LDA predicts that In6AlP4As3 in R3m (remark: doubtful: it includes the strain energy of another functional's geometry) has a formation energy of -0.24 eV atom⁻¹. MS1 predicts that rhombohedral Sr₂OS in R-3m, no. 166 has a formation energy of -2.46 eV atom⁻¹. PET-MAD-S 1.6 (machine-learned potential) gives orthorhombic Ga₂Al₂N₃P in Cmm2, no. 35 a formation energy of -0.78 eV atom⁻¹. HSE06 predicts that FeNi3 in I4/mmm has a formation energy of -0.20 eV atom⁻¹.